Computed values

At the MVS level, BaCuSn (space group No. 187) shows a density of states within about 0.2 eV of the Fermi level of 0.599 states/eV per atom and a mean Fermi velocity of 4.953 10⁵ m/s.
At the vdW-DF3-opt2 level, NbMo3 (space group No. 131) shows a volume of 16.3 Å³/atom.
At the DFT-PBEsol level, ScMnCuPt (space group No. 216) shows a formation energy of -0.40 eV/atom.
At the AM05 level, In5GaP6 (space group P-4m2) (remark: doubtful: it includes the strain energy of another functional's geometry) shows a formation energy of -0.23 eV/atom.
At the DFT-PBEsol level, MoMn2Pt (space group No. 123) shows a density of 12.93 g/cm³, a mean distance to the nearest neighbour of 2.608 Å, a lattice constant a of 3.793 Å, a lattice constant c of 3.580 Å and a mean distance from the Mo site to its 12 nearest neighbours of 2.632 Å.
At the PET-MAD-S 1.6 (machine-learned potential) level, InGa2P2As (space group No. 119) (at a pressure of 1 GPa) shows a lowest optical phonon at the zone centre (negative if imaginary) of 73.09 cm⁻¹, a mean lattice thermal conductivity at 300 K of 32.15 W/(m K), a lattice thermal conductivity across the c axis at 300 K of 35.07 W/(m K) and a mean lattice thermal conductivity at 300 K with a single isotope of each element of 32.78 W/(m K).
According to DFT (LDA), InSnCrF6 (space group No. 143) has a formation energy of -2.40 eV/atom.
According to DFT (LDA), rhombohedral perovskite potassium niobate has a static dielectric constant of 78.1. When KNbO3 (perovskite, Amm2) is measured, the static permittivity is 700 (298 K).
At the DFT-HSE06 level, Ti10PbSi (space group No. 12) shows a density of states within about 0.4 eV of the Fermi level of 0.699 states/eV per atom.
At the DFT-HSE06 level, germanium disulfide (GeS2) (space group No. 122) shows a calculated smallest direct gap of 3.881 eV.
At the HISS level, WNbAl10 (space group No. 149) shows a calculated band gap of 0.00 eV.
According to DFT-r2SCAN, Ti2SO2 (space group No. 5) has a volume of 12.9 Å³/atom.
At the DFT (LDA) level, ScYN2 (space group No. 129) shows a lowest optical phonon at the zone centre (negative if imaginary) of 130.5 cm⁻¹.
According to DFT-PBEsol, BaSb2Al2O7 (space group R32) (-1.2% uniaxial strain along [11-20]) has a static dielectric constant of 9.3.
According to WC, MgCd2Te3 (space group No. 36) has a calculated smallest direct gap of 1.333 eV.
According to DFT-r2SCAN, Ni3InSi2 (space group No. 191) has a density of states within about 0.2 eV of the Fermi level of 0.286 states/eV per atom, a Drude plasma energy (mean over directions) of 4.934 eV, a Drude plasma energy (in the basal plane) of 3.577 eV, a Drude plasma energy (along c) of 6.888 eV, a resistivity times mean free path, ρλ (mean over directions) of 14.94 10⁻¹⁶ Ω m² and a resistivity times mean free path, ρλ (in the basal plane) of 23.54 10⁻¹⁶ Ω m².
At the rev-vdW-DF2 level, Zr2TiS3H3Br3 (space group No. 8) shows a formation energy of -1.32 eV/atom.
According to DFT-PBEsol, Li2Al2SSe3 (space group C2) has a hole mass (harmonic mean over directions) of 0.595 m_e, a shear modulus (Hill average) of 17.99 GPa, a Young's modulus (Hill average) of 47.13 GPa, a Poisson's ratio (Hill average) of 0.310 and a longitudinal speed of sound in a polycrystal of 4.540 km/s.
At the PET-OMat-S (machine-learned potential) level, Ti2Co (space group No. 140) (lattice parameters set to Zr2Co values) (remark: without LO-TO splitting) shows a highest zone-center phonon frequency of 193 cm-1.
At the DFT-r2SCAN level, Al4NP2As (space group No. 6) shows a mean distance from the Al site to its first shell of neighbours of 2.231 Å.
According to DFT (LDA), Pb3ZnS2Se2 (space group No. 160) (remark: without LO-TO splitting) has a highest zone-center phonon frequency of 236 cm-1.
According to DFT-r2SCAN, In5Ga2N7 (space group No. 119) (remark: without LO-TO splitting) has a highest zone-center phonon frequency of 635 cm-1.
According to DFT-HSE06, AlInWO6 (space group No. 149) ((10-10)-plane biaxial strain: -2%) has a calculated band gap of 3.71 eV.
At the DFT-r2SCAN level, ScZrCoZn (space group P4mm) (+1.5% shear strain between [001] and [100]) (remark: without LO-TO splitting) shows a highest zone-center phonon frequency of 246 cm-1.